{"formula": "CrCu₆₃ intermetallic", "sg": "Fm3̄m", "xc": "r²SCAN", "heat of formation [eV atom⁻¹]": 0.0}
{"formula": "Cs2CoO3", "sg": "Cmcm", "xc": "r²SCAN+U", "magnetic moment per atom [μB/atom]": 0.0}
{"formula": "samarium chromium boride (SmCrB₄)", "sg": "Pbam", "xc": "r²SCAN+rVV10", "remark": "4f moments left out", "magnetic moment per atom [μB/atom]": 0.0}
{"formula": "titanium aluminum boride (Ti₂AlB₂)", "sg": "P6̄m2", "xc": "r²SCAN", "heat of formation [eV atom⁻¹]": -0.8}
{"formula": "alpha-As₄S₄(111̄)", "xc": "r²SCAN+rVV10", "ionization energy [eV]": 5.7}
{"formula": "barium bismuth indium oxide (Ba₂BiInO₆)", "sg": "Fm3̄m", "xc": "r²SCAN", "calculated minimum vertical gap between the valence and conduction bands [eV]": 0.08}
{"formula": "InMo₆Se₈ Chevrel phase", "xc": "r²SCAN", "mean atomic volume [Å3/atom]": 22}
{"formula": "La2OS2", "sg": "P21/c", "case": "(100) surface", "xc": "r²SCAN", "surface formation energy [J/m^2]": 0.8}
{"formula": "Ge₁₆Ni₄₇P", "sg": "I4/mmm", "xc": "r²SCAN", "calculated band gap [eV]": 0.0}
{"formula": "titanium beryllium tin arsenide (TiBe₈Sn₇As₁₆)", "sg": "I4̄", "case": "(103) surface", "xc": "r²SCAN", "remark": "may be polar", "surface formation energy [J/m^2]": 0.9}
{"formula": "CuAlSeS", "sg": "I212121", "xc": "the study of doping limits (r²SCAN+rVV10, against HSE06's band edges)", "n-type dopability limit below the conduction-band minimum (CBM) [eV]": 1.27, "p-type Fermi-level pinning energy above the valence-band maximum [eV]": -0.15, "lower of the n-type and p-type doping limits [eV]": -0.15}
{"formula": "(NO2)7Sb8(PO2)F48", "sg": "Immm", "xc": "optB86b-vdW", "calculated band gap [eV]": 3.4}
{"formula": "rubidium gadolinium cadmium selenide (RbGdCdSe₃)", "sg": "Cmcm", "xc": "HSE06", "calculated band gap [eV]": 3.0}
{"formula": "Ca4Au3Bi", "sg": "Pmm2", "xc": "r²SCAN+rVV10", "magnetic moment per atom [μB/atom]": 0.0}
{"formula": "Cu2Ga2TeSe3", "sg": "C2", "case": "(101) surface", "xc": "r²SCAN+rVV10", "surface formation energy [J/m^2]": 0.6}
{"formula": "nickel gold silicide (Ni₄Au₂Si₇)", "sg": "C2/m", "case": "(513̄) surface, treated as non-magnetic", "xc": "r²SCAN", "surface formation energy [J/m^2]": 1.5}